First-principles data

## YNi4As2 [P42/mnm, #136], neutral antisite nickel on the arsenic sublattice (Ni_As), supercell of 28 atoms
BEEF-vdW results
density of states within about 0.4 eV of the Fermi level: 0.846 states/eV per atom

## In2Au4SbBi [I4/mmm, #139], neutral antisite gold on the antimony sublattice (Au_Sb), supercell of 32 atoms
hybrid DFT (HSE06) results
density of states within about 0.4 eV of the Fermi level: 0.339 states/eV per atom

## PdCu2Ag6 [Immm, #71]
DFT (r2SCAN) results
density of states within about 0.4 eV of the Fermi level: 0.257 states/eV per atom
energy of mixing from PdCu8 and PdAg8 in the I4/mmm structure: 70.87 meV/atom

## Hf7TaC6N2 [Cm, #8], neutral antisite tantalum on the hafnium sublattice (Ta_Hf) (site 6 of 7), supercell of 48 atoms
r²SCAN+SOC results
density of states within about 0.4 eV of the Fermi level: 0.209 states/eV per atom